First-principles data

Task: estimate the HSE06 result for Ti on Al's site next to Zn on Al's site in wurtzite AlN in P63mc (charge +1, spin 1/2, about Cs symmetry, nucleus: Al with 4 N at 1.87 to 1.90 Å, 1.9 Å from the atom with the most spin, mean of 2 alike).
Answer: ²⁷Al quadrupolar coupling constant 4.80 MHz, quadrupole asymmetry parameter 0.48, Voronoi spin population of the atom -0.003 electrons, integrated s spin density inside the atomic PAW sphere -0.003 electrons, net p-electron spin within the atom's projector augmented-wave sphere -0.004 electrons and atomic d spin population ρ_d (PAW sphere) 0.003 electrons